First-principles data

[PBEsol] Ge3SiO8 in R-3: V/N = 8 Å³ per atom
[r2SCAN] TiN: N(E) within ~0.2 eV of EF = 0.409 states/eV per atom, average vF = 7.300 10⁵ m/s, directionally averaged bare plasma frequency = 7.848 eV, ρ0λ averaged over transport directions = 6.022 10⁻¹⁶ Ω m²; vs experimental value: plasma energy 7 eV
[LDA] Sr2ZrPbO6 in P4/mmm: calculated E_gap = 0.4 eV
[r²SCAN+D3(BJ)] ordered PtTe₀.₅Se₁.₅ in No. 10, (001)-plane biaxial strain: +2%, cell clamped out of plane (remark: doubtful): N(E) within ~0.4 eV of EF = 0.237 states/eV per atom